| formula | space group | method | volume [Å³ per atom] |
|---|---|---|---|
| Bi2InS4I | C2/m | MACE-MPA-0 (machine-learned potential) | 28.2 |
| PtPd<sub>2</sub>Ti<sub>3</sub>Ge<sub>2</sub>Si | Amm2, orthorhombic | PET-OMat-S (machine-learned potential) | 15.5 |
| Nb<sub>3</sub>TaIn<sub>4</sub>O<sub>16</sub> | C2, monoclinic | r2SCAN | 12.2 |
| CuWTi | P4/nmm, tetragonal | r2SCAN+D3(BJ) | 14.3 |
| V5Se4 | I4/m | r2SCAN | 15.9 |
| Al4InGaN2As4 | Cm | r2SCAN | 19.1 |
| Pd<sub>4</sub>CeCa<sub>3</sub> | P4/mmm, tetragonal | r2SCAN | 22.0 |
| ZrSSe | Pnma, orthorhombic | PET-MAD-S 1.6 (machine-learned potential) | 21.9 |
| Mn2Ga2AlIn | Amm2 | MACE-MPA-0 (machine-learned potential) | 17.7 |
| CdZnCs<sub>2</sub>As<sub>2</sub> | P-4m2, tetragonal | r2SCAN | 30.4 |
| Al<sub>3</sub>NiRh<sub>2</sub> | P2/m, monoclinic | PBEsol | 12.8 |
| ZnMg<sub>3</sub>N | Pm-3m, cubic | r2SCAN | 15.4 |